First-principles data

SrMg2Ir2 (I4/mmm), (100) surface, 8.7 Å film
functional: N12
workfunction: 3.4 eV

Hg4TeSO8 (P2, monoclinic), 2D sheet, 2 layers
functional: rev-vdW-DF2
cleaving energy: 0.7 J/m^2

PdCu8, (100) slab, about 12 Å thick ({110} on the underlying cubic axes), with Au for the outermost Cu
functional: MS-PBEl
D(E) averaged from about 0.2 eV below to about 0.2 eV above E_F: 0.288 states/eV per atom

pyrite-type PdN2, N_{i}×, 48-atom cell
functional: DFT (r2SCAN)
largest host-atom relaxation distance: 0.450 Å

Sc3Rh4Ga (R-3m, rhombohedral), Al_{Ga}, 1 in 4
functional: DFT (PBEsol)
substitution energy E_sub: -0.4 eV

InAl2P2As (I-4m2), (100) surface, 8.0 Å film
functional: DFT (r2SCAN)
calculated direct band gap: 2.038 eV

Zr2Pt2SSe7 (P3m1, trigonal), Bi_{Se} (site 3 of 7), 1 in 21
functional: r²SCAN+D3(BJ)
remark: doubtful
lattice parameter c: 22.76 Å

BaLaTe2 (R-3m, rhombohedral)
functional: hybrid DFT (HSE06)
D(E) averaged from about 0.2 eV below to about 0.2 eV above E_F: 0.428 states/eV per atom
average Fermi velocity: 6.016 10⁵ m/s